Simulation summary

intermetallic Pd4ZnAl3 (space group No. 146)
functional: r2SCAN, intrinsic part, bands filled at 300 K
spin Hall conductivity in r2SCAN with the spin along its own flow: 175 ħ/e S/cm
spin Hall conductivity in r2SCAN: 423 ħ/e S/cm